First-principles data

compound & system & theory & remark & result \\
\hline
gaseous CoCp(chd) & name: (1,3-cyclohexadiene)(cyclopentadienyl)cobalt & binary-encounter-Bethe (BEB) theory on G0W0 levels//ωB97X-D3(BJ) & not checked against measurements & maximum total electron-impact ionization cross section 32.3 Å²; energy of the electron-impact ionisation cross-section maximum 78 eV \\
Ta_3 adsorbed on pristine rutile TiO$_{2}$(110) & most stable cluster geometry obtained, surface reaction not included & r2SCAN+rVV10 & this method missed its lab check; rests on an intact structure that is metastable against reacting with the surface; depends on the slab's thickness & energy per atom to break the cluster up completely into isolated adatoms on the surface 0.74 eV; binding energy of one atom to the rest of the adsorbed cluster, relative to an isolated adatom (positive if bound) 0.47 eV; excess energy per atom relative to the bulk metal 2.06 eV; energy released per atom on forming the adsorbed cluster from free gas-phase atoms (positive if exothermic) 6.24 eV \\
Sc-doped antipolar orthorhombic Pbca Hf$_{0.5}$Zr$_{0.5}$O$_{2}$ with 12.5% Sc on the cation sites and 3.12% charge-compensating O vacancies on the O sites & in-plane cell vectors of the polar phase's (111) plane scaled by -2% biaxial strain, own orientation of lowest energy, one special quasi-random Hf$_{14}$Zr$_{14}$Sc$_{4}$O$_{62}$ cell & r2SCAN+rVV10 & - & effective coordination number of scandium 6.4; mean bond length around Sc 2.124 Å; effective coordination number of hafnium 6.7; mean bond length around Hf 2.113 Å; effective coordination number of zirconium 6.6; mean bond length around Zr 2.127 Å \\
hydroxylated ($\bar{1}$11) surface of monoclinic HfO$_{2}$ with 2.3 terminal OH/nm² and 2.3 bridging OH/nm² & band of the Hf-O stretch of O bonded to three Hf and Si (mixed with the skeletal bend at Si bonded to two Cl, two O and Si; one mode per cell) at the reacting site after the step O-H* + Si2Cl6 → O-Si(SiCl3)Cl2* + HCl (SiCl3 = trichlorosilyl), 1.3 nm² surface cell & rev-vdW-DF2 & not checked against measurements; the product may have lower forms; less sure, as it couples to atoms that were held & I$_{IR}$ per cell (E ⊥ surface) 2.0 km/mol \\
BP:Sn (F-43m, [Sn] = 2.7×10²¹ cm⁻³, 6.25% of the B sublattice) & periodic charge-neutral doping, pristine r2SCAN lattice constants, SOC not included & TASK on r2SCAN geometries & not checked against measurements & doping-induced shift of the lowest level of the split conduction band edge -0.243 eV; spectral weight of the lowest sublevel of the split CBM 84 %; doping-induced shift of the second-lowest level of the split conduction band edge 0.466 eV; spectral weight of the second-lowest sublevel of the split CBM 10 % \\
gaseous Hf(OMe)4(OH2) & name: aquatetramethoxohafnium & G0W0@ωB97X-D3(BJ)//ωB97X-D3(BJ) & not checked against measurements & vertical ionization energy from occupied level 1 (counted from the HOMO, degenerate levels as one) 9.9 eV; vertical ionization energy from occupied level 2 (counted from the HOMO, degenerate levels as one) 10.4 eV; vertical ionization energy from occupied level 3 (counted from the HOMO, degenerate levels as one) 10.8 eV; vertical ionization energy from occupied level 4 (counted from the HOMO, degenerate levels as one) 13.3 eV; vertical ionization energy from occupied level 5 (counted from the HOMO, degenerate levels as one) 14.7 eV; vertical ionization energy from occupied level 6 (counted from the HOMO, degenerate levels as one) 15.0 eV \\
bare, unpassivated (100) TiN & Ti atom (in Cl2Ti; bonded to 2 Cl, and to N of the surface) of the adsorbed product of the step TiCl3* → TiCl2* + Cl* (earlier: TiCl4 dissociates at its bond to Cl), θ = 0.86 nm⁻² & RPBE ΔSCF on r2SCAN+rVV10 geometries & not checked against measurements; the product may have lower forms; less sure for a transition metal in a compound & work-function-corrected Ti 2p3/2 binding energy shift vs. Ti with 4 bonded Cl neighbours in TiCl$_{4}$ vapour (Φ of the adsorbate-free surface added) -7.74 eV \\
non-crystalline In-Ga oxide of metal composition In:Ga = 3:1 & In atom (bonded to 5 O; 3.44 Å from the defect) at interstitial H (charge +1; as a hydroxyl; nearest metals In at 2.5 Å, In at 2.7 Å, In at 2.9 Å, In at 3.2 Å and In at 3.3 Å) & r²SCAN & such values missed their lab check, which had only other elements; a learned potential made the glass & C_Q (e²qQ/h) of ¹¹⁵In 199 MHz; quadrupole asymmetry parameter η 0.70 \\
H-elimination step cyclo[CH$_{2}$CH$_{2}$CH$_{2}$CH$_{2}$CH$_{2}$]* → cyclo[CH$_{2}$CH$_{2}$CH$_{2}$CH$_{2}$CH]* + H* on an Ir(100) slab & - & r2SCAN+rVV10//rev-vdW-DF2 & the same calculation in rev-vdW-DF2 missed its lab check & E$_{TS}$ − E$_{IS}$, with the adsorbed reactant as initial state 0.32 eV; saddle-point energy with respect to the gaseous reactant -0.53 eV \\
Mg GB diffusion in fcc Rh (along the Σ7 (321)[$\bar{1}$11] symmetric tilt GB) & - & RPBE & the same calculation in r2SCAN missed its lab check & [$\bar{1}$11] diffusion activation energy, migration plus any defect formation 1.62 eV; [1$\bar{4}$5] diffusion activation energy, migration plus any defect formation 1.91 eV; activation energy in the easiest direction minus the bulk value -1.70 eV; ΔQ + E$_{seg}$ for the direction of lowest activation energy, with ΔQ = Q$_{gb}$ − Q$_{bulk}$ -1.88 eV \\
HfO$_{2}$:Mg,Mo (6.25 and 6.25 cat%, respectively) in the monoclinic P21/c phase & 0 GPa, Hf$_{28}$Mg$_{2}$Mo$_{2}$O$_{64}$ quasirandom supercell, single configuration & r2SCAN+rVV10 & not checked against measurements & minimum pseudocubic lattice parameter 5.072 Å; intermediate edge length of the pseudocubic cell 5.162 Å; longest pseudocubic axis 5.244 Å \\
protonolysis reaction WO$_{2}$Cl$_{2}$(g) + CH$_{3}$CH$_{2}$OH(g) → WO$_{2}$(CH$_{3}$CH$_{2}$O)Cl(g) + HCl(g) & - & ωB97X-D3(BJ) & - & W-O distance (new bond, first product) 1.85 Å; first-product Mayer bond order for the newly created W–O bond 1.10; Hirshfeld partial charge on the W atom of the first product 0.82 e; H–Cl internuclear separation for the new bond in the second-listed product 1.28 Å; Mayer bond order (MBO) of the newly formed H–Cl bond in the second product 0.99 \\